Calculated properties

We ran GGA-PBEsol on K3Cl2Br [No. 164] (+2% (0001) biaxial strain) and found that its volume is 28 Å³/atom.